Calculated properties

formula, symmetry, case, method, remark, result
tetragonal YPd5Ga, P4/mmm, "substitutional Cd on the Ga site (Cd(Ga)), 1 out of 4", MS-B86bl, -, density of electronic states g(E) within roughly 0.4 eV on either side of the Fermi level 0.557 states/eV per atom
Fe2Ga3, P-3m1, -, MACE-MPA-0 (machine-learned potential), -, elastic modulus C44 46.08 GPa; Hill-averaged Poisson ratio 0.303; isotropic aggregate V_P 4.871 km/s; polycrystalline shear wave velocity 2.589 km/s; θ_D from the mean sound velocity 352.1 K
monoclinic Y2IrSi2, C2/m, -, DFT (PBEsol), -, mean atomic volume 19.1 Å3/atom
rhombohedral Cs2InBiI6, R3, -, MACE-MPA-0 (machine-learned potential), doubtful, formation enthalpy -1.10 eV per atom